When the initial uptake of HfCl4 with no inhibitor on bare Cu(111) versus α-cristobalite SiO2(101) with 4.9 single silanols per nm² (precursor gas at 10 Pa) is calculated with transition-state theory on r2SCAN+rVV10 (no better than guessing on published processes) (remark: this method missed its lab check on sticking probabilities; first steps on ideal surfaces, not a film's selectivity; the limits are for a further step that takes 1 s or no time; this approach missed its lab check on selectivity; uptake on hydroxylated cristobalite may be too high), the lower limit of log10 of the uptake rate on Cu(111) over that on hydroxylated cristobalite (150 °C) is -3.0, the lower limit of log10 of the uptake rate on Cu(111) over that on hydroxylated cristobalite (250 °C) is -5.5, the lower limit of log10 of the uptake rate on Cu(111) over that on hydroxylated cristobalite (350 °C) is -7.2, the upper limit of log10 of the uptake rate on Cu(111) over that on hydroxylated cristobalite (150 °C) is 0.0, the upper limit of log10 of the uptake rate on Cu(111) over that on hydroxylated cristobalite (250 °C) is 0.0 and the upper limit of log10 of the uptake rate on Cu(111) over that on hydroxylated cristobalite (350 °C) is 0.0.